DFT results

crystal & case & functional & remark & O 1s BE shift (initial state only) vs. mean O BE of the defect-free film [eV] & O 1s binding energy shift in the initial-state approximation, relative to the same atom without the defect [eV] \\
\hline
amorphous InGaZnO4 of low density (5.24 g/cm³) & O atom (bonded to 1 Ga and 3 Zn; 3.09 Å from the defect) at an O vacancy (charge +2; the missing O was bonded to 1 In, 1 Ga and 1 Zn; nearest metals In at 2.2 Å, Zn at 2.7 Å, Ga at 2.8 Å, Zn at 3.0 Å and Zn at 3.2 Å) & DFT (r2SCAN) & not checked against measurements; a learned potential made the glass; without the cell's charged background, about 0.2 eV higher per unit of positive charge; with the core hole its sign may differ & 0.64 & 0.24 \\